[r²SCAN with HSE06 band edges] O9Sr4Ta2 [P63/m], W_Ta center: ε(+/0) − Ev = 4.25 eV, donor ionization energy (+/0) = 1.64 eV, acceptor ionization energy (0/−) = 4.79 eV, Ec − ε(0/−) = 1.10 eV, ε(−/2−) − Ev = 5.24 eV, Ec − ε(−/2−) = 0.65 eV
[HSE06] AgBa2Si3 [Fddd], V_Si center, Wyckoff position 32h (0.11, 0.3, 0.88) (remark: further charges may be stable): ε(+/0) − Ev = 0.06 eV, donor ionization energy (+/0) = 0.10 eV
[r²SCAN with HSE06 band edges] Hf3O8Sn [P2], V_Hf center, 1a (0, 0, 0): ε(4+/3+) − Ev = 0.98 eV, Ec − ε(4+/3+) = 4.53 eV
[HSE06] diopside (CaMgO6Si2) [C2/c], V_Si center: ε(2+/+) − Ev = 0.32 eV
[HSE06] chalcopyrite BCuSe2, Be_B center: acceptor ionization energy (0/−) = 0.07 eV, Ec − ε(0/−) = 2.33 eV
[HSE06] Ca5N6Si2 [C2/m], Ca_i center (remark: further charges may be stable): ε(+/0) − Ev = 3.25 eV, donor ionization energy (+/0) = 0.47 eV
[DD-RSH-CAM] ZB AsIn, Sn_As center (remark: further charges may be stable): ε(+/0) − Ev = 0.07 eV, donor ionization energy (+/0) = 0.40 eV
[r²SCAN+rVV10 with HSE06 band edges] I-Cu2S4W, Mg_Cu center: acceptor ionization energy (0/−) = 2.25 eV, Ec − ε(0/−) = 0.08 eV
[DD-RSH-CAM] Be2SnSiAs4 [I-4], Be vacancy, site 2c at 0 0.5 0.25 (remark: further charges may be stable): ε(2+/0) − Ev = 0.12 eV, Ec − ε(2+/0) = 1.21 eV, acceptor ionization energy (0/−) = 0.30 eV, Ec − ε(0/−) = 1.04 eV, ε(−/2−) − Ev = 0.52 eV, Ec − ε(−/2−) = 0.82 eV
[PBE0] rhombohedral LaAlO3 [R-3c], Ca on La's site next to Hf on Al's site: ε(+/0) − Ev = 0.55 eV
[r²SCAN with HSE06 band edges] chalcopyrite BeGeP2, Ge_i center (remark: further charges may be stable): ε(3+/2+) − Ev = 0.43 eV, Ec − ε(3+/2+) = 1.19 eV
[HSE06] Ba3CaSi2 [Ibam], B_Si center: ε(2+/0) − Ev = 0.01 eV, Ec − ε(2+/0) = 0.33 eV, acceptor ionization energy (0/−) = 0.33 eV, Ec − ε(0/−) = 0.01 eV
[HSE06] AsSbSe2Te [R3m], Sn_As center (remark: further charges may be stable): ε(+/−) − Ev = 0.18 eV, Ec − ε(+/−) = 0.30 eV
[r²SCAN with HSE06 band edges] Ba2Nb2O7 [Cmc21], Nb_i center (remark: further charges may be stable): ε(5+/4+) − Ev = 3.68 eV, Ec − ε(5+/4+) = 0.58 eV, ε(4+/3+) − Ev = 3.72 eV, Ec − ε(4+/3+) = 0.53 eV
[r²SCAN with HSE06 band edges] Cd3O2S [Cc], V_O center, 4a (0.41, 0.26, 0.64) (remark: further charges may be stable): ε(2+/+) − Ev = 1.09 eV, Ec − ε(2+/+) = 0.05 eV, ε(+/0) − Ev = 1.13 eV, donor ionization energy (+/0) = 0.01 eV
[DD-RSH-CAM] cubic antiperovskite BiCa3N, Bi_N center: ε(+/0) − Ev = 0.00 eV, donor ionization energy (+/0) = 1.08 eV
[r²SCAN with HSE06 band edges] AlGa3P4 [P-43m], Ga_i center (remark: further charges may be stable): ε(3+/+) − Ev = 0.74 eV, Ec − ε(3+/+) = 1.56 eV
[HSE06] BaGaSnH [P3m1], Ga on Sn's site: acceptor ionization energy (0/−) = 0.25 eV, Ec − ε(0/−) = 0.57 eV
[r²SCAN with HSE06 band edges] AlTaO4 [C2/m], W on Ta's site: ε(+/0) − Ev = 4.09 eV, donor ionization energy (+/0) = 1.65 eV, acceptor ionization energy (0/−) = 5.16 eV, Ec − ε(0/−) = 0.58 eV
[r²SCAN with HSE06 band edges] pyrochlore O7Sc2Si2 [Fd-3m], Ni_Sc center: ε(2−/3−) − Ev = 5.63 eV, Ec − ε(2−/3−) = 0.04 eV
[HSE06] amorphous Ta2O5, Ag on Ta's site, mean over sites (remark: this method failed its lab check; a learned potential made the glass): ε(−/2−) − Ev = 2.18 eV, Ec − ε(−/2−) = 2.70 eV, ε(2−/3−) − Ev = 2.10 eV, Ec − ε(2−/3−) = 2.78 eV, ε(3−/4−) − Ev = 2.48 eV, Ec − ε(3−/4−) = 2.41 eV
[HSE06] S2Sr3Te [Immm], Te_i center: ε(2+/+) − Ev = 0.10 eV, Ec − ε(2+/+) = 2.55 eV, ε(+/0) − Ev = 0.29 eV, donor ionization energy (+/0) = 2.35 eV, ε(0/2−) − Ev = 2.22 eV, Ec − ε(0/2−) = 0.43 eV
[HSE06] Ge2As2Se5 [P-3m1], Se vacancy, site 2d at 1/3 2/3 0.41 (remark: further charges may be stable; By its imaginary polar vibration the perfect crystal would distort at 0 K, and these numbers are for the undistorted form): ε(2+/0) − Ev = 0.26 eV, Ec − ε(2+/0) = 0.48 eV
[HSE06] C [Fd-3m], P on C's site next to P on C's site (remark: P_C–P_C(0) is lower with its parts further apart): ε(+/0) − Ev = 3.82 eV, donor ionization energy (+/0) = 1.48 eV